First-principles data

Compound  Symmetry  System  Functional  Remark  Result
VNp3K4Te8  R-3m, rhombohedral  -  r2SCAN+rVV10  -  states at the Fermi level 0.38 per eV per atom
HgPbO  P4/nmm, tetragonal  -  r2SCAN+rVV10  -  reflectance (450 nm) 47 %; reflectance (550 nm) 37 %; reflectance (633 nm) 35 %; reflectance (650 nm) 35 %
Gd2HgC2  C2/c  -  HSE06 hybrid DFT  -  calculated band gap 0.00 eV
SmNdGeI2  P3m1, trigonal  -  r2SCAN+rVV10  4f levels left out  calculated least direct gap 0.51 eV; calculated band gap with spin-orbit coupling 0.13 eV; calculated least direct gap with spin-orbit coupling 0.49 eV
Sc2Pd2Ag  P4/mbm  -  r2SCAN meta-GGA  -  quadrupole coupling size (Pd) 118 MHz; highest NQR line (Pd) 34.1 MHz; field gradient Vzz (Ag) 10.6 ×10²¹ V/m²; field gradient's asymmetry (Ag) 0.00
V2NbBa3O9  Cm, monoclinic  -  r2SCAN+U  -  elastic constant (C11) 297 GPa; elastic constant (C12) 89.5 GPa; elastic constant (C13) 84.0 GPa; elastic constant (C22) 305 GPa; elastic constant (C23) 76.7 GPa; elastic constant (C33) 311 GPa
C12H20Ca2CuN6O22  P-1  -  r2SCAN+U+rVV10  -  quadrupole coupling size (Cu) 79.7 MHz; highest NQR line (Cu) 40.4 MHz
ZnAmSbO  P4/nmm, tetragonal  -  r2SCAN meta-GGA  -  plasma frequency 2.51 eV; rms Fermi velocity 2.98 ×10⁵ m/s; resistivity times mean free path 33.2 ×10⁻¹⁶ Ω m²; lowest plasma frequency 0.67 eV; highest plasma frequency 3.04 eV; resistivity times mean free path along best axis 24.2 ×10⁻¹⁶ Ω m²
Pu2CrK3Se6  C2/m, monoclinic  -  r2SCAN+rVV10  -  electrons per atom (filled shells, K 3p) 6.0; band centre from the valence band top (filled shells, K 3p) -14.43 eV; electrons per atom (filled shells, Cr 3d) 4.6; band centre from the valence band top (filled shells, Cr 3d) -2.65 eV; electrons per atom (filled shells, Pu 6d) 2.0; electrons per atom (filled shells, Pu 5f) 5.3
TlKGeTe3  P-1, triclinic  -  r2SCAN+rVV10  -  field gradient Vzz (Ge) 5.25 ×10²¹ V/m²; field gradient's asymmetry (Ge) 0.74; quadrupole coupling size (Ge) 24.9 MHz; highest NQR line (Ge) 3.96 MHz
Y5SrS6  C2/m, monoclinic  -  r2SCAN meta-GGA  -  nearest neighbours (Y–S) 2.74 Å; nearest neighbours (Sr–S) 2.86 Å
InAgPdSr  R3m, rhombohedral  -  r2SCAN meta-GGA  -  absorption of a small sphere in water (400 to 700 nm) 40 μm²/μm³; absorption of a small sphere in water (700 to 1350 nm) 6.1 μm²/μm³
PtCeSi2  Cmcm, orthorhombic  -  r2SCAN meta-GGA  -  formation energy -1.07 eV/atom
CrFe2  I4/mmm  -  r2SCAN meta-GGA  -  mean Bader charge (Cr) 0.37 e; mean Bader charge (Fe) -0.19 e
Co2HfMg  Fm-3m, cubic  -  r2SCAN meta-GGA  -  sizes of spin moments (with spin-orbit coupling, Co) 1.20 μB
SrIrO3  C2/c  -  r2SCAN meta-GGA  -  nearest neighbours (Ir–O) 2.02 Å; nearest neighbours (Sr–O) 2.42 Å
Ga5ZnSc2  Pbam, orthorhombic  -  r2SCAN meta-GGA  -  absorption of a small sphere in water (400 to 700 nm) 9.0 μm²/μm³; absorption of a small sphere in water (700 to 1350 nm) 3.6 μm²/μm³
CrCu2F6  Pnnm, orthorhombic  -  r2SCAN+U  -  formation energy -2.22 eV/atom
AuPdCaSr  F-43m, cubic  gold-197 Mössbauer spectra  r2SCAN meta-GGA  -  quadrupole splitting (Au) 0.00 mm/s
Cu2ZrSn2S5  C2/m  -  r2SCAN meta-GGA  -  field gradient Vzz (Cu) 1.15 ×10²¹ V/m²; field gradient's asymmetry (Cu) 0.80; quadrupole coupling size (Cu) 6.11 MHz; highest NQR line (Cu) 3.36 MHz; field gradient Vzz (Zr) 5.82 ×10²¹ V/m²; field gradient's asymmetry (Zr) 0.29
VRb3O2S2  Fmm2, orthorhombic  -  r2SCAN+rVV10 shifted to the HSE06 gap  -  refractive index at long wavelengths 1.90; electronic permittivity 3.59; refractive index at 589 nm 1.98; birefringence at long wavelengths 0.150; birefringence at 589 nm 0.230; Abbe number 13
HgNa6O4  P63mc, hexagonal  -  r2SCAN meta-GGA  -  electrons per atom (filled shells, Hg 5d) 9.9; band centre from the valence band top (filled shells, Hg 5d) -5.58 eV; electrons per atom (filled shells, O 2p) 5.3; band centre from the valence band top (filled shells, O 2p) -0.98 eV
Ra2Po3  P-1  -  r2SCAN+rVV10  -  nearest neighbours (Po–Po) 3.24 Å; nearest neighbours (Ra–Po) 3.62 Å
Sn4Zn4Sr3  Immm, orthorhombic  -  r2SCAN meta-GGA  -  colour CIELAB (L*) 79; colour CIELAB (a*) -2; colour CIELAB (b*) 2; colour CIELAB (C*) 3